DFT results

Compound & Symmetry & Case & Theory & Work function [eV] & experiment \\
\hline
PbSiGe2 & R3m, no. 160 & (11-20) surface, d_slab = 6.3 Å & PBE & 4.2 & - \\
dinickel boride & I4/mcm, no. 140 & (100) surface, d_slab = 4.9 Å & PBEsol & 4.5 & - \\
ordered NbAs0.75P0.25 & Cm, no. 8 & (010) surface, d_slab = 5.1 Å & WC & 4.4 & - \\
bcc Fe & Im-3m & (001) surface, 8.5 Å film & r2SCAN & 3.8 & work function 4.68 eV (bcc, single crystal, (001) face) \\